formula  case  method  remark  result
clean anatase TiO$_{2}$(101)  surface Ti atom (bonded to 5 O, and to O of the adsorbate; 0.7 Å below the adsorbate-free surface's top heavy atom) beside intact adsorbed H2O, adsorbed at an areal density of 0.86/nm²  PBEsol ΔSCF on r²SCAN+rVV10 geometries  its calibration, in a metal, may not carry over; less sure for a transition metal in a compound  core-level Ti 2p3/2 binding energy (from the vacuum level of the adsorbate-free surface, calibrated to one measured line) 463.05 eV
TiN(100) (clean surface)  surface Ti atom (bonded to 5 N, and to B of the adsorbate; 0.1 Å below the adsorbate-free surface's top heavy atom) beside the adsorbed product of the step BCl3 → BCl2* + Cl*, adsorbed at an areal density of 0.86/nm²  RPBE ΔSCF on r²SCAN+rVV10 geometries  its lab check passed, but had no case like this; its calibration, in a metal, may not carry over; the product may have lower forms  core-level Ti 2p3/2 binding energy (from the Fermi level, calibrated to one measured line) 454.66 eV
pristine C54 TiSi$_{2}$(001)  surface Ti atom (bonded to 8 Si, and to Si of the adsorbate; level with the adsorbate-free surface's top heavy atom; one of 2 alike) beside reacted SiCl2 (split into Si (on Si and Ti) and 2 × Cl (on Ti)), adsorbed at an areal density of 0.64/nm²  PBEsol ΔSCF on r²SCAN+rVV10 geometries  its lab check passed, but had no case like this; the thin slab distorts; the surface is metastable, as it has a lower form; its calibration, in a metal, may not carry over; other products may be lower  core-level Ti 2p3/2 binding energy (from the Fermi level, calibrated to one measured line) 453.86 eV
bare Ti(0001)  surface Ti atom (bonded to 12 Ti, and to Hf of the adsorbate; 0.6 Å below the adsorbate-free surface's top heavy atom) beside reacted HfCl4 (split into Cl2Hf (on Ti) and 2 × Cl (on Ti)), coverage 0.84 per nm²  RPBE ΔSCF on r²SCAN+rVV10 geometries  its lab check passed, but had no case like this; other products may be lower  core-level Ti 2p3/2 binding energy (from the Fermi level, calibrated to one measured line) 453.02 eV; core-level Ti 2p3/2 binding-energy shift (relative to the substrate's own line) -0.72 eV